First-principles data

crystal	space group	case	method	remark	electronic DOS in a window of about ±0.2 eV centered on the Fermi energy [states/eV per atom]
In	-	(001) film, about 13 Å thick, with Zn for the outermost In	DFT (PBEsol)	doubtful	0.404
AgCuNiSn	F-43m	(110) surface, 6.6 Å film	DFT-LDA	-	0.517